r2SCAN run on an α-In2Se3-type monolayer of Al2Se2Te (Se-Al-Se-Al-Te from the bottom), the polar form is the one with its fourfold metal below, in a form with sixfold metals and the middle anion centred (AbCaB), on the polar form's lattice (remark: not checked against measurements) finished: energy relative to the polar form = 527.01 meV per 5-atom cell
PBEsol run on monolayer of In2SSe2 adopting the α-In2Se3 structure, layer sequence Se–In–Se–In–S from top to bottom, reversed form (fourfold metal above) on the polar form's lattice, polar form being the one with its fourfold metal below (remark: not checked against measurements) finished: energy relative to the polar form = 8.20 meV per 5-atom cell, electrostatic potential step (vacuum above minus below) = 1.466 V
r2SCAN+rVV10 run on monolayer AlInTe3 in the α-In2Se3 structure with atomic sequence Te–Al–Te–In–Te from bottom to top, AbBaC-stacked polar form on the polar form's lattice, the polar form being the one with its fourfold metal below (remark: not checked against measurements) finished: energy relative to the polar form = -0.99 meV per 5-atom cell
LDA run on an α-In2Se3-type monolayer of Ga2SSe2 (S-Ga-Se-Ga-Se from the bottom), the polar form is the one with its fourfold metal below, in a form that is polar, but stacked as AbBaC, on its own relaxed lattice (remark: not checked against measurements; the gap closes away from the polar form, so it's sensitive to the k-mesh) finished: energy relative to the polar form = 6.07 meV per 5-atom cell
r2SCAN run on an α-In2Se3-type monolayer of AlInS2Se (S-Al-Se-In-S from the bottom), the polar form is the one with its fourfold metal below, in a form with sixfold metals and the middle anion centred (AbCaB), on its own relaxed lattice (remark: not checked against measurements) finished: energy relative to the polar form = 136.77 meV per 5-atom cell
r2SCAN run on an α-In2Se3-type monolayer of In2S3, at +1% biaxial strain, in a form with sixfold metals and the middle anion off-centre, on the polar form's lattice (remark: not checked against measurements) finished: energy relative to the polar form = 45.59 meV per 5-atom cell
r2SCAN run on α-In2Se3-type monolayer of Ga2SeTe2 (Te-Ga-Se-Ga-Te from the bottom), in a form that is polar, but stacked as AbBaC, on its own relaxed lattice (remark: not checked against measurements; the gap closes away from the polar form, so it's sensitive to the k-mesh; the polar form is unstable) finished: energy relative to the polar form = 19.01 meV per 5-atom cell
r2SCAN+rVV10 run on an α-In2Se3-type monolayer of GaInSe2Te (Se-Ga-Te-In-Se from the bottom), the polar form is the one with its fourfold metal below, in a form with sixfold metals and the middle anion centred (AbCaB), on the polar form's lattice (remark: not checked against measurements; rough, as the gap is nearly or fully closed; the gap closes away from the polar form, so it's sensitive to the k-mesh) finished: energy relative to the polar form = 282.20 meV per 5-atom cell